Calculated properties

* diamond cubic silicon in No. 227, $\mathrm{Sc_{i}}$ center, charge +1, spin 1, about C3v symmetry, nucleus: Sc with 10 Si at 2.50 to 2.82 Å, part of the defect and with the most spin: hybrid DFT (HSE06) (remark: not checked against measurements; the ground state is unsure) eQV_zz/h at the ⁴⁵Sc nucleus -5.38 MHz, asymmetry parameter η 0.00